Task: estimate the MACE-MPA-0 (machine-learned potential) result for HfZr2SnO8 (space group P-42m).
Answer: c$_{44}$ 21.39 GPa, isotropic Poisson ratio (VRH) 0.410, polycrystalline longitudinal elastic wave velocity v$_{l}$ 6.161 km s⁻¹, transverse acoustic velocity v$_{T}$ in polycrystalline form 2.410 km s⁻¹ and Debye temperature from elastic constants 359.7 K

Task: estimate the PET-OMat-S (machine-learned potential) result for tetragonal TaPt (space group P4/nmm, #129).
Answer: c$_{44}$ 113.5 GPa and isotropic Poisson ratio (VRH) 0.339